amorphous 2:3:1 indium-gallium-zinc oxide, O atom (neighbours Ga at 1.90 Å (which has 6 O), Ga at 1.93 Å (5 O), In at 2.10 Å (6 O)), quenched sample no. 2, free of defects, convolved with a 1 eV broadening function, energies calibrated on the observed peak of ZnO; r²SCAN with half a core hole (remark: such values missed their lab check; a learned potential made the glass); photon energy at which the O K-edge absorption cross section first reaches 0.25 Mb 531.43 eV; center of gravity of the O K-edge absorption from 528 to 548 eV 539.26 eV; energy position of peak 1 of 4 in the O K-edge X-ray absorption near-edge structure 532.8 eV; photon energy of O K-edge absorption peak 2 of 4 534.9 eV; energy of the 3rd of 4 peaks in the O K-edge XAS spectrum 540.3 eV; energy position of peak 4 of 4 in the O K-edge X-ray absorption near-edge structure 542.1 eV